Computed values

Calculations on Ta5NbC3 (Cm) with r²SCAN yield a mean distance from Nb to its 3 nearest neighbours of 2.195 Å and a mean distance from Ta to its 3 nearest neighbours of 2.182 Å.